First-principles data

r²SCAN gives Mn3Ni24Sn5 in Pm-3m a net magnetic moment μ of 0.63 μB/atom.
r2SCAN+rVV10 gives FeScAlCrTe6 in Cm a mean atomic volume of 28.9 Å^3/atom.
r²SCAN gives NiBe3O in P-4m2 (remark: the magnetic order is undecided) a net magnetic moment μ of 0.05 μB/atom.
r2SCAN+rVV10 predicts that Sn2RuSe6 in C2/m has a formation energy per atom of -0.42 eV per atom.
r²SCAN gives CeFeAl3Si in Cmcm (no spin) a formation energy per atom of -0.32 eV per atom.
r²SCAN predicts that MnIrB in Amm2 has a net magnetic moment μ of 0.14 μB/atom.
r²SCAN gives La2Ni17 in R-3m a K0 of 155 GPa.
r²SCAN predicts that NbV2Ga(1 1 0) in Fm-3m has a work function Φ of 4.37 eV.